Calculated properties

clean (110) facet of W, reaction SiMe3(NHSiMe3) → SiMe3* + NHSiMe3* (SiMe3(NHSiMe3) = hexamethyldisilazane), lateral cell area: 1.13 nm²
functional: optB88-vdW//r2SCAN+rVV10
remark: not checked against measurements
E(adsorbed products) − E(separated reactants): -2.05 eV

dimerized Si0.5Ge0.5(100)-(2×1) with all dimer atoms singly capped by hydrogen, etch step (*Ge)2(*GeH)Si(OH) + H2O(g) → (*Ge)(*GeH)Si(OH)2 + *GeH (H2O breaking the Si-Ge back bond), reacting Si: initial d(Si-O) = 1.66 Å, d(Si-Ge) = 2.39, 2.39, 2.46 Å, 2.39 Å bond broken, 1.22 nm² supercell
functional: transition-state theory on r2SCAN+rVV10
remark: this method missed its lab check on barriers; one random arrangement of the alloy
base-10 logarithm of the reaction rate in s⁻¹ per unoccupied site, starting from the gaseous reactant at 1 Torr and 25 °C: -12.9
base-10 logarithm of the reaction rate in s⁻¹ per unoccupied site, starting from the gaseous reactant at 1 Torr and 250 °C: -6.4
base-10 logarithm of the reaction rate in s⁻¹ per unoccupied site, starting from the gaseous reactant at 1 Torr and 600 °C: -2.9
log10 of the rate constant in s⁻¹ for reaction from the adsorbed state at 25 °C: -11.2
log10 of the rate constant in s⁻¹ for reaction from the adsorbed state at 250 °C: -1.4
log10 of the rate constant in s⁻¹ for reaction from the adsorbed state at 600 °C: 3.8

antimony ad-atom on a single freestanding sheet of 2H-phase MoTe2
functional: HSE06
remark: not checked against measurements
binding energy of the free neutral atom to the sheet (positive if bound): 0.08 eV

HZO (space group P21, no. 4), indium at the hafnium position, ordered phase of the alloy
functional: HSE06
remark: not checked against measurements
most positive thermodynamically stable charge state: 1 e
minimum stable charge state: -1 e

clean RuAl(110), C atom (in C5H5; bonded to H and 2 C, and to Ru of the surface; one of 5 alike) of reacted MgCp2 (split into C5H5Mg (on Al and Ru) and C5H5 (on Ru)), coverage = 1.00/nm2
functional: RPBE ΔSCF on r2SCAN+rVV10 geometries
remark: not checked against measurements; other products may be lower
core-level C 1s binding-energy shift (relative to C bonded to H, 2 C and Mg in gaseous MgCp2, after adding the adsorbate-free surface's work function): -0.97 eV

β-Si3N4(0001) with 6.0 OH and 6.0 NH per nm², reaction RuCpEt(CO)2 → Ru(C5H5)Et(CO)* + CO (RuCpEt(CO)2 = dicarbonyl(cyclopentadienyl)(ethyl)ruthenium), 1.50 nm² cell
functional: r2SCAN+rVV10
remark: the slab has a lower form
r(Ru–O) for the bond formed, product structure: 2.20 Å

the gas-phase ligand exchange MoO2Cl2 + Zn(C2H5)2 → MoO2(C2H5)Cl + Zn(C2H5)Cl
functional: ωB97X-D3(BJ)
reaction entropy ΔS_r (298 K, 1 bar): 5.7 J/(mol K)
zero-point vibrational energy contribution to the heat of reaction: 0.5 kJ/mol

CH3CH(CH2)CH3* dissociation to CH3CH(CH)CH3* + H* on the CoAl(110) surface exposing both Al and Co
functional: rev-vdW-DF2
breaking C-H bond distance at the TS: 1.65 Å
absolute value of the transition-state imaginary frequency, frozen slab: 696 cm-1
net atomic Bader charges summed over the adsorbate in the transition state: -0.63 e
zero-point energy correction to the forward activation energy: -0.09 eV

germanium-doped Hf0.5Zr0.5O2 in the polar Pca2_1 phase, Ge on 6.25% of cation sites, ε_xx = ε_yy = +2% referred to the polar phase's (111) plane, this phase's own lowest-energy orientation, one SQS realization, Hf15Zr15Ge2O64
functional: PBEsol
remark: not checked against measurements
computed electronic band gap (counting any defect levels): 3.79 eV

reaction Ti(CH3CH(CH3)O)2(NH2)* → Ti(CH3CH(CH3)O)2* + NH2* on N/Ti-terminated TiN(100)
functional: RPBE//rev-vdW-DF2
remark: this method puts whole depositions too far uphill
reaction energy for separately adsorbed reactants and products: 0.96 eV

the reaction Mo(CH2CHCH2)(CO)* → Mo(CO)* + CH2CHCH2* on Mo(110)
functional: rev-vdW-DF2
remark: this method puts whole depositions too far uphill
reaction energy for separately adsorbed reactants and products: 0.24 eV

indium phosphide, silicon at the phosphorus position
functional: HSE06
remark: not checked against measurements
zero-phonon line for electron capture in charge state 0: 1.11 eV
relaxation energy E_rel (electron capture, initial charge 0): 0.18 eV
mean phonon energy of the q → q − 1 electron-capture transition with q = 0: 29 meV
lower-bound Huang-Rhys factor for capture of an electron by the defect with charge 0: 6.1
classical electron capture barrier ΔE_b (initial charge 0): 1.25 eV
emission maximum assuming radiative electron capture by a center of charge 0: 0.94 eV